Computed values

At the DFT-r2SCAN level, ZnAl2Se4 in Fd-3m (remark: without LO-TO splitting) shows a maximum zone-center phonon frequency (no LO-TO splitting) of 385 cm⁻¹.